First-principles data

ferroelectric orthorhombic HfO2, tantalum–lanthanum defect pair (Ta_Hf–La_Hf) by HSE06 hybrid DFT (remark: the host may rearrange around La_Hf–Ta_Hf(+2); the host may rearrange around La_Hf(+1)) => Eb ((La_Hf-Ta_Hf)[2+] formed from La_Hf[+] + Ta_Hf[+], > 0 is attractive) 0.03 eV